Simulation summary

4H-CSi, Pd substitutional on Si, 4H polytype, charge -2, spin 1, on the hexagonal site of Si, about C3v symmetry, nucleus: Si with 4 C at 1.80 to 1.90 Å, 3.08 Å from the atom with the most spin, mean of 3 alike
functional: r²SCAN on HSE06 geometries
remark: the ground state is unsure
integrated spin magnetization in the atom's Voronoi volume: 0.009 electrons